Simulation summary

sulfur atom replacing selenium in a free-standing GaSe monolayer; dielectric-dependent range-separated hybrid r2SCAN; stable charge state at midgap Fermi level 0.00 e; single stable charge state 0.00 e
dissociation of adsorbed MoCl₂ into adsorbed MoCl and Cl on Mo(110); optB88-vdW//rev-vdW-DF2 (remark: this method puts whole depositions too far uphill); ΔE_rxn (species adsorbed separately) 0.06 eV
an O vacancy near the interface of monoclinic HfO2(001) on amorphous SiO2, 6.0 Å into the amorphous SiO2 from interface 1, total charge 0, reaction: Si-Si + a free H atom → Si• + H-Si, or a bridge of H; DFT-r2SCAN (remark: one path at one site in one model; not checked against measurements); forward energy barrier 0.04 eV; backward barrier 0.75 eV; reaction energy, ΔE -0.71 eV
model 2 of the a-SiO₂/a-InGaZnO₄ interface with a nearby oxygen vacancy, 3.4 Å into the amorphous InGaZnO4 from interface 2, total charge 0, reaction: the O vacancy + H2 → 2 H on its cations; HISS (remark: one path at one site in one model; not checked against measurements); formation energy of the initial state from the neutral site and gas-phase H₂ 0.59 eV; energy at the top of the minimum-energy path relative to the unreacted neutral site and isolated H₂ 1.12 eV; EFS relative to neutral site + H₂(g) 0.20 eV
porous OSG (SiCOH) with CH3/Si = 2/3 (Si₂₇C₁₈O₄₅H₅₄ cell), reaction Si-CH3 + NH3 → Si-NH2 + CH4 of one molecule with one Si-CH3 bond, at one 1.84 Å bond picked for a low transition state and for a low product, with the attacked Si bonded to 3 O and 1 C, and the leaving C to 3 H and 1 Si at angles of 111°, 111° and 111° to the bond, at the transition state; r2SCAN+rVV10 (remark: the glass is a bond-switching model); imaginary wavenumber ν̃‡ with the spectator glass atoms fixed 796 cm-1; distance of the departing carbon atom from the attacked silicon atom 2.59 Å; Si(attacked)–N(molecule) distance 1.85 Å; internuclear distance r from the transferred H to the N of the attacking molecule 1.12 Å; distance between the leaving C and the transferred H 1.62 Å
aqueous reaction in which a water molecule, assisted by HF, cleaves the Si-F bond of Si(OH)F₂-F, 3 extra explicit H2O, [etchant] = 1 M, associative pathway; ωB97M-V/C-PCM//B3LYP-D4 (remark: this method missed its lab check; the change with temperature is unreliable); log10 of the Eyring rate constant per bond (s⁻¹) at 80 °C and 1 M etchant 2.5
rhodium aluminide (Pm3̄m), randomly placed Rh atoms on Al sites, Al-site fraction 24%, overall site fraction 11.8/100; r2SCAN on PBEsol geometries (remark: a cell changed shape, which a film might not allow); approximate Rh share of the projected DOS at the Fermi level 100 %; approximate Al share of the projected DOS at the Fermi level 0.0 %
Cr-doped layered hexagonal AlN (41.7% of cation sites, layers held flat), unstressed, disorder represented by a single Al₂₈Cr₂₀N₄₈ quasirandom cell; DFT-PBEsol (remark: not checked against measurements; an electronic state is unsure); unit-cell dimension a 3.345 Å; lattice parameter c 4.094 Å